thermal ALD of Ir on Ir(211) from Ir(CH2CHCHCH2)Cp, then NH3 (doses: 10 Pa for 2 s then 100 Pa for 10 s, with 5 s purges) was studied in a mean-field microkinetic model on optB88-vdW//rev-vdW-DF2 (worse than guessing on published processes) (remark: this model missed its lab check; every site acts as a step edge in the model; the precursor already loosens a ligand as it lands; the model has no sink for the precursor's carbon, so any that stays limits growth; no growth of Ir, with solid C favoured; that may be false, as this functional puts deposition too far uphill; a gap in growth may be false, as a full layer can jam in the model), where its net Ir atom uptake per ALD cycle at 300 °C equals 0.00 atoms/nm².